First-principles data

According to HSE06, monoclinic Sr2RuFeO6 [C2/m] (+1% uniaxial strain along [100]) has a lattice constant b of 5.519 Å, a lattice constant c of 5.571 Å, a density of 5.888 g/cm³, a mean distance to the nearest neighbour of 2.070 Å, a shortest distance from O to its first shell of neighbours of 1.937 Å and a longest distance from O to its first shell of neighbours of 2.011 Å.
At the HSE06 level, Sc2O3 [Pbca] (+3.6% biaxial strain in the (100) plane, other dimensions held) shows an electron effective mass of 2.64 m_e.